We ran transition-state theory on rev-vdW-DF2//r²SCAN+rVV10 (no better than guessing on published processes) on the initial uptake of bis(ethylcyclopentadienyl)ruthenium after the inhibitor 3-hexyne (100 Pa; a layer with a one-molecule gap in each cell wherever it stays) on bare Ru(0001) versus AlN(0001), with NH2 on three in four of the top Al atoms and NH3 on the rest (precursor at 10 Pa) (remark: this method missed its lab check on sticking probabilities; first steps on ideal surfaces, not a film's selectivity; this approach missed its lab check on selectivity; uptake on AlN may be too low; uptake on Ru(0001) is rough) and found that its log10 uptake rate on Ru(0001) minus log10 uptake rate on AlN at 150 °C is 29.8, its log10 uptake rate on Ru(0001) minus log10 uptake rate on AlN at 250 °C is 23.9 and its log10 uptake rate on Ru(0001) minus log10 uptake rate on AlN at 350 °C is 19.9.